Calculated properties

At the r2SCAN meta-GGA level, F at the coincidence interface of Ru(0001) with Si-terminated 3C-SiC(111) (most stable site, one solute atom per 0.76 nm², matched at 4:3 surface cells, rotated by 30°, SiC strained by 1.4% and 1.4%) (remark: an idealized interface, with no sites tried inside the SiC) shows a closest F-Si separation at the solute atom of 1.65 Å, a Bader charge of the F solute of -0.91 e and a Voronoi polyhedral volume of the F solute atom of 15.1 Å3.